{"formula": "Si2N2O film on the Si(001) substrate", "case": "Si atom (bonded to 4 N at 1.69 to 1.89 Å; 2.8 Å from the defect's centre; 0.9 Å into the amorphous Si2N2O from the interface) at an N vacancy (charge +1; 3.2 Å into the amorphous Si2N2O from the interface) in a stack", "xc": "PBEsol ΔSCF on HSE06 geometries", "remark": "atoms' shifts narrowly missed their lab check; one small model of the interface; the frozen core made Si's shifts 12% too large in test molecules", "Si 2p binding energy shift with respect to the same atom without the defect [eV]": 0.56, "Si 2p core-level shift in the initial-state approximation, with respect to the same atom in the absence of the defect [eV]": 0.63, "final-state relaxation contribution to the Si 2p BE shift vs. the same atom with no defect [eV]": -0.07}
{"formula": "SiO2 film on the Si(001) substrate", "case": "Si atom (bonded to 3 O at 1.62 to 1.65 Å and 1 C at 1.83 Å; bonded to the added C; 3.2 Å into the amorphous SiO2 from the interface) at a Si dangling bond (backed by three O) with added CH3 (charge 0; 2.8 Å into the amorphous SiO2 from the interface) in a stack", "xc": "PBEsol ΔSCF on HSE06 geometries", "remark": "atoms' shifts narrowly missed their lab check; one small model of the interface; the frozen core made Si's shifts 12% too large in test molecules", "Si 2p binding energy shift with respect to the same atom without the defect [eV]": -0.28, "Si 2p core-level shift in the initial-state approximation, with respect to the same atom in the absence of the defect [eV]": -0.19, "final-state relaxation contribution to the Si 2p BE shift vs. the same atom with no defect [eV]": -0.09}
{"formula": "4H-SiC(11-20) with an overlayer of SiO2", "case": "Si atom (bonded to 3 C at 1.86 to 1.97 Å; 1.8 Å from the defect's centre; 7.1 Å into the 4H-SiC from the interface) at a C vacancy (charge 0; 6.9 Å into the 4H-SiC from the interface) in a stack", "xc": "PBEsol ΔSCF on HSE06 geometries", "remark": "atoms' shifts narrowly missed their lab check; one small model of the interface; the frozen core made Si's shifts 12% too large in test molecules", "shift in the silicon 2p core-electron binding energy from its mean inside the pristine 4H-SiC [eV]": -0.40, "ΔE_init(Si 2p) relative to the mean binding energy inside defect-free 4H-SiC [eV]": 0.11, "Si 2p binding energy shift due to final-state effects, relative to the average inside the 4H-SiC with the defect absent [eV]": -0.51}
{"formula": "C-type Y2O3", "case": "Va_O–Si_Y complex, charge -3, on the Y site with 6 O at 2.25 to 2.33 Å, atom: Si with 1 O at 1.77 Å and 4 Y at 2.82 to 2.99 Å, part of the defect", "xc": "r2SCAN ΔSCF", "remark": "such values missed their lab check; the frozen core may make Si's shifts 10 to 20% too large", "Si 2p XPS chemical shift vs. Si on the Y site (q = +1) [eV]": -5.27, "initial-state contribution to the Si 2p core-level shift relative to substitutional Si on the Y site in charge state +1 [eV]": -3.75, "final-state component of the Si 2p CLS (vs. Si_Y with q = +1) [eV]": -1.52}
{"formula": "amorphous HfO2 and amorphous SiO2 between TiN(001) electrodes with 1.7 more O per nm²", "case": "Si atom (bonded to 3 O at 1.64 to 1.65 Å and 1 N at 1.67 Å; bonded to the added N; 3.6 Å into the amorphous SiO2 from the electrode's outer plane) at N on O's site (2.1 Å into the amorphous SiO2 from the electrode's outer plane) in a stack", "xc": "r2SCAN ΔSCF", "remark": "atoms' shifts narrowly missed their lab check; one small model of the interface; the stack has a lower, rebuilt form; the shift's zero is unsure by a few tenths of an eV; the frozen core made Si's shifts 12% too large in test molecules", "Si 2p binding energy minus its average over sites 3 to 5.5 Å from the metal in amorphous SiO2 without the defect [eV]": -1.42}
{"formula": "bilayer of a-HfO2 on top of a-SiO2", "case": "Si atom (bonded to 3 O at 1.59 to 1.61 Å and 1 F at 1.63 Å; bonded to the added F; 1.3 Å into the amorphous SiO2 from the interface) at an O vacancy with added 2 F (charge 0; 0.5 Å into the amorphous HfO2 from the interface) in a stack", "xc": "r2SCAN ΔSCF on HSE06 geometries", "remark": "atoms' shifts narrowly missed their lab check; one small model of the interface; includes a wider rearrangement of the stack; the frozen core made Si's shifts 12% too large in test molecules", "Si 2p XPS peak shift toward higher binding energy from the average position inside the amorphous SiO2 before the defect is introduced [eV]": 0.89}
{"formula": "ordered Hf0.5Zr0.5O2", "sg": "Pc", "case": "Si_Hf–La_Zr complex, polar orthorhombic phase, Hf and Zr in alternate (001) planes, charge -1, atom: Si with 4 O at 1.65 to 1.70 Å, part of the defect", "xc": "HSE06 ΔSCF on r2SCAN geometries", "remark": "such values missed their lab check; the frozen core may make Si's shifts 10 to 20% too large", "Si 2p XPS chemical shift vs. Si on the Hf site (q = 0) [eV]": -0.47}
{"formula": "HfO2/SiO2 dielectric stack on the (001) surface of Si0.5Ge0.5 constrained in plane to the Si lattice constant", "case": "Si atom (bonded to 1 F at 1.61 Å, 2 Si at 2.37 to 2.44 Å and 1 Ge at 2.41 Å; bonded to the added F; 0.5 Å into the Si0.5Ge0.5 from the Si0.5Ge0.5/SiO2 interface at the channel's upper face) at a Si dangling bond (backed by two Si and one Ge) with added F (charge 0; 0.2 Å into the amorphous SiO2 from the Si0.5Ge0.5/SiO2 interface at the channel's upper face) in a stack", "xc": "r2SCAN ΔSCF on HSE06 geometries", "remark": "atoms' shifts narrowly missed their lab check; one small model of the interface; the alloy is an ordered stand-in; the frozen core made Si's shifts 12% too large in test molecules", "Si 2p CLS vs. the mean BE in the defect-free Si0.5Ge0.5 interior [eV]": 1.18}